DFT results

MACE-MPA-0 (machine-learned potential) run on Mn2Pt3Ni5 [P4/mmm] finished: min. optical phonon freq. at Γ (imag. as negative) = 47.24 cm⁻¹
HSE06 run on BaB2O3F2 [P31m] (remark: doubtful) finished: hole effective mass (harmonic mean over directions) = 1.781 m₀
HSE06 run on ilmenite-type MgGeO3 [R-3], +0.5% uniaxial strain along [0001] finished: electron effective mass m* = 0.35 m₀
PET-OMAD-S (machine-learned potential) run on rhombohedral In2Ga4AlAs7 [R3m] finished: Hill shear modulus = 31.10 GPa, Hill-averaged Young's modulus = 79.64 GPa, elastic stiffness constant C11 = 107.1 GPa, elastic stiffness constant C12 = 39.52 GPa, elastic stiffness constant C13 = 32.63 GPa, elastic stiffness constant C33 = 120.2 GPa